Calculated properties

With PET-OMat-S (machine-learned potential), we obtain for LiPbTiH6 in F-43m (-1% (001) biaxial strain) an elastic strain energy of 0.543 meV/atom and a direction-averaged in-plane stress σip (positive for tension) of -0.756 GPa.
With PET-OMat-S (machine-learned potential), we obtain for marcasite-type osmium diantimonide (-2% uniaxial strain parallel to [100]) an elastic strain energy of 4.349 meV/atom and a uniaxial tensile stress (negative in compression) of -3.311 GPa.
Calculations on titania in P6222 with rSCAN yield a relative energy E_rel (reference: P3121 structure) of -0.02 meV/atom.
Calculations on Zn4SeS3 in P-43m with r2SCAN+D4 yield a mean atomic volume of 20.1 Å³ per atom.